{"formula": "Ru monomer on a monolayer of Ni strained pseudomorphically to Cu(100)", "xc": "r2SCAN+rVV10", "remark": "this method missed its lab check on metal adatoms; the adatom is metastable, as it's lower once it enters or rearranges the surface; the added element's arrangement is assumed", "adsorption energy relative to the free atom (negative = bound) [eV]": -5.248}
{"formula": "single Ag adatom on the Ru(0001) surface", "xc": "DFT (PBEsol)", "remark": "the same calculation in r2SCAN+rVV10 missed its lab check on metal adatoms", "adsorption energy relative to the free atom (negative = bound) [eV]": -2.955}